DFT results

DD-r2SCANH gives hexagonal cesium rubidium lanthanum oxide CsRbLa₂O₄ (space group P6̄m2) a calculated width of the largest electronic gap close to EF of 5.617 eV and a calculated gap between the highest occupied and lowest unoccupied levels of 5.617 eV.
DD-RSH-CAM gives ζ-V2O5 (space group C2/m) a calculated width of the largest electronic gap close to EF of 4.090 eV and a calculated gap between the highest occupied and lowest unoccupied levels of 4.090 eV. Measurements on V2O5 (orthorhombic, Pmmn) find an optical gap of 2.2 eV (single crystal, optical absorption edge).
r2SCAN predicts that rock-salt lead monotelluride (space group Fm3̄m) has a calculated width of the largest electronic gap close to EF of 1.095 eV and a calculated gap between the highest occupied and lowest unoccupied levels of 1.095 eV. When it is measured, the band gap is 0.31 eV (direct).
vdW-DF-cx predicts that Zr_Ti in rhombohedral titanium vanadium oxide TiVO₃ (space group R3̄) (1 in 8) has a calculated width of the largest electronic gap close to EF of 0.325 eV and a calculated gap between the highest occupied and lowest unoccupied levels of 0.325 eV.